DFT results

Crystal  Space group  Case  Theory  Remark  Result  experiment
fcc Fe  Fm-3m  -  r²SCAN  not the ground state  electronic density of states near the Fermi level (within about 0.2 eV) 0.792 states/eV per atom; Fermi-surface average of v_F 4.499 10⁵ m/s; spin polarisation of the electronic states near the Fermi level -66.83 %; largest local spin magnetic moment μ_spin 2.924 μB  ordered moment 0.7 μB (fcc, for Fe, metastable fcc phase)
CuGaSn2O6  R3  -  GGA-PBE  doubtful  electronic density of states near the Fermi level (within about 0.2 eV) 0.185 states/eV per atom  -
Zr2AlN MAX phase  -  +1.6% biaxial strain in the (0001) plane  GGA-PBE  -  electronic density of states near the Fermi level (within about 0.2 eV) 0.387 states/eV per atom; E_strain 7.218 meV/atom; average of the two in-plane principal stresses (tension taken as positive) 4.284 GPa  -
ZrTiSi2  Pmmn  -  LDA  -  electronic density of states near the Fermi level (within about 0.2 eV) 0.405 states/eV per atom  -
HfTi4N5  Immm  -  GGA-PBE  -  electronic density of states near the Fermi level (within about 0.2 eV) 0.418 states/eV per atom  -
TaReS2Te2  P-6m2  -  r²SCAN  -  electronic density of states near the Fermi level (within about 0.2 eV) 0.738 states/eV per atom  -
Au3In4Sn2  P-3m1  -  LDA  -  electronic density of states near the Fermi level (within about 0.2 eV) 0.363 states/eV per atom  -
PdPt2Ni  Pmmm  -  GGA-PBEsol  -  electronic density of states near the Fermi level (within about 0.2 eV) 1.644 states/eV per atom; Fermi-surface average of v_F 2.604 10⁵ m/s; spin polarisation of the electronic states near the Fermi level -39.59 %; largest local spin magnetic moment μ_spin 0.829 μB  -
PtNiGeSi  P21/m  -  GGA-PBE  -  electronic density of states near the Fermi level (within about 0.2 eV) 0.346 states/eV per atom  -
HfTaGe2Si2  C2  -  GGA-PBEsol  -  electronic density of states near the Fermi level (within about 0.2 eV) 0.282 states/eV per atom  -
ZrTaTi2Si4  Pmmm  -1.2% biaxial strain in the (100) plane  BLYP  -  electronic density of states near the Fermi level (within about 0.2 eV) 0.528 states/eV per atom  -
PdNiAgIn2  P3m1  +1.5% biaxial strain in the (0001) plane  GGA-PBEsol  -  electronic density of states near the Fermi level (within about 0.2 eV) 0.515 states/eV per atom; E_strain 5.067 meV/atom; average of the two in-plane principal stresses (tension taken as positive) 3.108 GPa  -
MoCoNiSi3  R3m  -0.8% biaxial strain in the (0001) plane  GGA-PBE  -  electronic density of states near the Fermi level (within about 0.2 eV) 0.588 states/eV per atom  -
GePbCSn  P3m1  -  GGA-PBE  -  electronic density of states near the Fermi level (within about 0.2 eV) 0.501 states/eV per atom; Fermi-surface average of v_F 6.608 10⁵ m/s  -
TaAl2  P6222  at 8 GPa  r²SCAN  -  electronic density of states near the Fermi level (within about 0.2 eV) 0.590 states/eV per atom  -
Pb2TiNbO6  Pmm2  -  r²SCAN  -  electronic density of states near the Fermi level (within about 0.2 eV) 0.236 states/eV per atom  -
La2FeAlO6  P4/mmm  -  GGA-PBEsol  -  electronic density of states near the Fermi level (within about 0.2 eV) 0.272 states/eV per atom; spin polarisation of the electronic states near the Fermi level -56.33 %; largest local spin magnetic moment μ_spin 2.101 μB  -
TaNbW2Mo2  Amm2  +2% uniaxial strain along [010]  GGA-PBE  -  electronic density of states near the Fermi level (within about 0.2 eV) 0.497 states/eV per atom  -
TiPdPt2Si3Ge  Pm  -2.25% uniaxial strain along [001]  SCAN  -  electronic density of states near the Fermi level (within about 0.2 eV) 0.461 states/eV per atom  -
Al4PN2Sb  P3m1  -  vdW-DF-cx  -  electronic density of states near the Fermi level (within about 0.2 eV) 0.206 states/eV per atom  -
L12 ScAl3  Pm-3m  -  GGA-PBEsol  -  electronic density of states near the Fermi level (within about 0.2 eV) 0.330 states/eV per atom; Fermi-surface average of v_F 7.137 10⁵ m/s  -
TaCr3VN5  Cm  +1.2% uniaxial strain along [010]  GGA-PBEsol  -  electronic density of states near the Fermi level (within about 0.2 eV) 0.703 states/eV per atom; E_strain 2.156 meV/atom; uniaxial stress (tension positive) 6.796 GPa  -
HgInO2  R-3m  -  GGA-PBEsol  -  electronic density of states near the Fermi level (within about 0.2 eV) 0.392 states/eV per atom; Fermi-surface average of v_F 3.493 10⁵ m/s  -
Ti2CdPb  Pmmm  +0.75% biaxial strain in the (001) plane  GGA-PBE  -  electronic density of states near the Fermi level (within about 0.2 eV) 0.871 states/eV per atom; Fermi-surface average of v_F 3.049 10⁵ m/s; E_strain 1.141 meV/atom; average of the two in-plane principal stresses (tension taken as positive) 1.242 GPa  -